Simulation summary

The band of the rock of CH3 bonded to Si (mixed with the antisymmetric Si-C stretch of CH3 bonded to Si; the 2nd highest in wavenumber of 3 such; 2 modes per cell) at the reacting site after the step O-H* + SiMe3(NMe2) → O-SiMe3* + HNMe2 on α-cristobalite SiO2(101) surface with 4.9 single silanol groups per nm² (1.6 nm² supercell) was studied in r2SCAN+rVV10 (remark: not checked against measurements; the product may have lower forms), where its infrared intensity I⊥ (per cell, field perpendicular to the surface plane) equals 1.3 km/mol.
Within DFT (PBEsol), the band of the Si-H stretch of SiH bonded to three Si (2 modes per cell) at the reacting site after the step SiHCl3(g) → SiHCl2* + Cl* (at two bonded surface atoms (bare Ge and bare Ge)) on Si(110) covered with hydrogen except at the reacting site (1.3 nm² supercell) (remark: not checked against measurements; the product may have lower forms) is found to have an infrared intensity I⊥ (per cell, field perpendicular to the surface plane) of 5.4 km/mol.